Calculated properties

Ge-containing Si(001) at −1% strain in equilibrium with a reservoir of Br at Δμ = −0.45 eV by r²SCAN -> specific surface energy 0.799 J/m2, avg. surface stress 0.00871 N/m, distance in Δμ to the closest phase boundary 0.59 eV, segregation energy ΔE_seg -0.0400 eV